Computed values

With PET-OMAD-S (machine-learned potential), we obtain for half-Heusler SnAlLi a formation energy of -0.19 eV atom⁻¹. Calculations on monoclinic AlGa2ScSb4 [C2/m, #12] with HSE06 hybrid DFT yield a computed energy gap of 0.00 eV.